## PbBi2Se4 (R-3m)
r2SCAN+rVV10 results
shear modulus of elasticity: 22.3 GPa
E: 55.7 GPa

## AlS (Pnnm)
r2SCAN results
shear modulus of elasticity: 20 GPa
E: 52 GPa

## CuMnZrS4 (Imma)
r2SCAN results
shear modulus of elasticity: 29 GPa
E: 78 GPa

## HfMnSi (Pnma)
r2SCAN results
shear modulus of elasticity: 105 GPa
E: 251 GPa

## Lu3InO (Pm-3m)
r2SCAN results
shear modulus of elasticity: 47 GPa
E: 121 GPa

## ThMg2Si2 (P4/mmm)
r2SCAN results
shear modulus of elasticity: 60 GPa
E: 146 GPa

## MnNi4Ga3 (R-3m)
r2SCAN results
shear modulus of elasticity: 53 GPa
E: 144 GPa

## Ti2VMo2 (R-3m)
r2SCAN results
shear modulus of elasticity: 49 GPa
E: 134 GPa

## Ti3CO (C2/c)
r2SCAN results
shear modulus of elasticity: 101 GPa
E: 257 GPa

## Ni2SbTe (P-6m2)
r2SCAN+rVV10 results
shear modulus of elasticity: 49 GPa
E: 129 GPa

## GdPtAl2 (Cmcm)
r2SCAN results
shear modulus of elasticity: 56 GPa
E: 141 GPa

## CaSc2O4 (Pnma)
r2SCAN results
shear modulus of elasticity: 92 GPa
E: 231 GPa